First-principles data

- [Cr(HSO4)(H2O)5]²⁺ in aqueous solution, octahedral, quartet, ligand bound by 1 sulfuryl O, protonated at sulfuryl O; ligand, in any protonation state: sulfate: B3LYP-D4/C-PCM with 12 explicit outer waters mean bond length from Cr to the ligand's sulfuryl O 1.990 angstrom, ⟨r(Cr–OH2)⟩ 1.995 angstrom, number of H-bonds donated to outer-shell waters 10, number of H-bonds accepted from outer-shell waters 2